DFT results

compound  symmetry  method  result
Am3LaN4  Cmmm, No. 65  DFT-r2SCAN  magnetization 1.61 T; spin polarisation at the Fermi level 99 %
In2CeLiCl6  C2/m, No. 12  r2SCAN+U  magnetization 0.041 T
Yb3H8  P-31m, No. 162  DFT-r2SCAN  magnetization 0.025 T; spin polarisation at the Fermi level -12 %
RhCu2Br6  C2/m, No. 12  r2SCAN+rVV10  magnetization 0.054 T; spin polarisation at the Fermi level -100 %
BiSnY4N  Cmcm, No. 63  r2SCAN+rVV10  magnetization 0.10 T; spin polarisation at the Fermi level 29 %
NpPb2TlCl8  Pmmm, No. 47  r2SCAN+rVV10  magnetization 0.14 T
Zr5Co19P12  P-62m  DFT-r2SCAN  magnetization 0.33 T; spin polarisation at the Fermi level 46 %
GaNiS2  I212121, No. 24  DFT-r2SCAN  magnetization 0.16 T; spin polarisation at the Fermi level -100 %